Simulation summary

r²SCAN+rVV10 run on Cs2NaGaF6 in R-3m finished: lowest optical phonon frequency at Γ = 57 cm-1, highest Γ-point phonon frequency including LO–TO splitting = 532 cm-1
r²SCAN+rVV10 run on HgZn2S3 in Cc finished: lowest optical phonon frequency at Γ = 34 cm-1, highest Γ-point phonon frequency including LO–TO splitting = 343 cm-1
r²SCAN+rVV10 run on BaHfS3 in I4/mcm finished: lowest optical phonon frequency at Γ = 42 cm-1, highest Γ-point phonon frequency including LO–TO splitting = 447 cm-1, average frequency ω_avg of the polar lattice vibrations = 79 cm-1
r²SCAN+rVV10 run on K3NaP2O6F2 in P-3m1 finished: lowest optical phonon frequency at Γ = 64 cm-1, highest Γ-point phonon frequency including LO–TO splitting = 1227 cm-1
r²SCAN+rVV10 run on CdSc2Se4 in Fd-3m finished: lowest optical phonon frequency at Γ = 62 cm-1, highest Γ-point phonon frequency including LO–TO splitting = 303 cm-1
r²SCAN+rVV10 run on Ca3Mg2P8 in C2/m finished: lowest optical phonon frequency at Γ = 116 cm-1, highest Γ-point phonon frequency including LO–TO splitting = 505 cm-1
r²SCAN+rVV10 run on As2Te2IBr in P3m1 finished: lowest optical phonon frequency at Γ = 21 cm-1, highest Γ-point phonon frequency including LO–TO splitting = 233 cm-1, average frequency ω_avg of the polar lattice vibrations = 72 cm-1
HSE06 run on GdIrH6 in F-43m finished: lowest optical phonon frequency at Γ = 132 cm-1, highest zone-centre vibrational wavenumber excluding the longitudinal-optical (LO) shift = 2106 cm-1, frequency of H vibrating in phase with its periodic images = 1305 cm-1
r²SCAN+rVV10 run on Tl4IBr3 in Im-3m finished: lowest optical phonon frequency at Γ = -6 cm-1, highest Γ-point phonon frequency including LO–TO splitting = 107 cm-1
r²SCAN+rVV10 run on CaBeC in Pnma finished: lowest optical phonon frequency at Γ = 26 cm-1, highest Γ-point phonon frequency including LO–TO splitting = 862 cm-1
r²SCAN+D4 run on AuHS in C2/m finished: lowest optical phonon frequency at Γ = 58 cm-1, highest Γ-point phonon frequency including LO–TO splitting = 2588 cm-1
r²SCAN+rVV10 run on PbIF in P4/nmm finished: lowest optical phonon frequency at Γ = 41 cm-1, highest Γ-point phonon frequency including LO–TO splitting = 334 cm-1, lowest principal static relative permittivity = 9.73
r²SCAN+rVV10 run on CdGaSbS4 in I-4 finished: lowest optical phonon frequency at Γ = 11 cm-1, highest Γ-point phonon frequency including LO–TO splitting = 359 cm-1
r²SCAN+rVV10 run on CsPbBiS3 in P3m1 finished: lowest optical phonon frequency at Γ = 30 cm-1, highest Γ-point phonon frequency including LO–TO splitting = 258 cm-1, average frequency ω_avg of the polar lattice vibrations = 46 cm-1
r²SCAN+rVV10 run on K3Be4(P3O10)(PO4)2 in C2 finished: lowest optical phonon frequency at Γ = -8 cm-1, highest Γ-point phonon frequency including LO–TO splitting = 1308 cm-1
r²SCAN+rVV10 run on BeGa2Te4 in I-4 finished: lowest optical phonon frequency at Γ = 68 cm-1, highest Γ-point phonon frequency including LO–TO splitting = 462 cm-1, inverse effective dielectric constant (1/ε∞ − 1/ε_0) = 0.0226